Formula & Symmetry & Method & Result \\
\hline
tetragonal intermetallic Ni$_2$CuGa$_2$ & P4/mbm, no. 127 & r2SCAN meta-GGA & ρλ along the worst axis 15.7 ×10⁻¹⁶ Ω m² \\
Ni14RhZn & Amm2 & r2SCAN meta-GGA & ρλ along the worst axis 9.91 ×10⁻¹⁶ Ω m²; spin polarization of the current 54 % \\
Mg2RhHg2 & I4/mmm & r2SCAN meta-GGA & ρλ along the worst axis 14.5 ×10⁻¹⁶ Ω m² \\
AgTe2O6 & P-31m & r2SCAN meta-GGA & ρλ along the worst axis 210 ×10⁻¹⁶ Ω m² \\
monoclinic erbium nickel silicide (Er$_3$NiSi$_3$) & C2/m, no. 12 & r2SCAN meta-GGA & ρλ along the worst axis 32.9 ×10⁻¹⁶ Ω m² \\
Li2Sr6Cd & Fmmm & r2SCAN meta-GGA & ρλ along the worst axis 44.9 ×10⁻¹⁶ Ω m² \\
tetragonal intermetallic TiCu$_2$Au$_3$ & P4/mmm, no. 123 & r2SCAN meta-GGA & ρλ along the worst axis 13.1 ×10⁻¹⁶ Ω m²; spin polarization of the current 2 % \\
V12Ge3P & Pmmm & r2SCAN meta-GGA & ρλ along the worst axis 12.7 ×10⁻¹⁶ Ω m²; spin polarization of the current -1 % \\
rhombohedral intermetallic Y$_3$PdPt$_8$ & R3m, no. 160 & r2SCAN meta-GGA & ρλ along the worst axis 15.1 ×10⁻¹⁶ Ω m² \\
orthorhombic lanthanum tin telluride (LaSn$_2$Te$_4$) & Cmcm, no. 63 & r2SCAN+rVV10 & ρλ along the worst axis 50.9 ×10⁻¹⁶ Ω m² \\
monoclinic hafnium tantalum niobium carbide (Hf$_2$TaNbC$_4$) & P2/m, no. 10 & r2SCAN meta-GGA & ρλ along the worst axis 11.0 ×10⁻¹⁶ Ω m² \\
rhombohedral zirconium iridium germanide (Zr$_2$Ir$_3$Ge) & R-3m, no. 166 & r2SCAN meta-GGA & ρλ along the worst axis 17.1 ×10⁻¹⁶ Ω m² \\
BaCuAgSb2 & I-4m2 & r2SCAN+rVV10 & ρλ along the worst axis 40.5 ×10⁻¹⁶ Ω m² \\
monoclinic intermetallic Sr$_4$PdAu & C2/c, no. 15 & r2SCAN+rVV10 & ρλ along the worst axis 39.6 ×10⁻¹⁶ Ω m² \\
BiSc6S4 & Cmcm & r2SCAN meta-GGA & ρλ along the worst axis 43.2 ×10⁻¹⁶ Ω m² \\
monoclinic Y$_8$Sb$_3$Te$_4$ & C2/m, no. 12 & r2SCAN+rVV10 & ρλ along the worst axis 38.5 ×10⁻¹⁶ Ω m² \\